Formula & Space group & Theory & Remark & Alloy formation enthalpy from the Cm parent compounds SnSi₈C and SnGe₈C [meV/atom] \\
\hline
SnSi2Ge6C & Cm & mBEEF & doubtful: it includes the strain energy of another functional's geometry & 7.426 \\